{"compound": "amorphous In-Ga oxide (In:Ga = 1:1)", "system": "O atom (bonded to 2 In and 1 Ga; 3.11 Å from the defect) at interstitial H (charge -1; as a hydroxyl; nearest metals In at 2.7 Å, In at 2.7 Å, Ga at 2.9 Å, In at 3.0 Å and In at 3.0 Å)", "method": "HSE06 on r2SCAN geometries", "remark": "such values missed their lab check; a learned potential made the glass; metals trap two of the electrons, and in HSE06 such forms are almost never as stable as charge +1", "nuclear quadrupole coupling constant C_Q of ¹⁷O [MHz]": 5.38}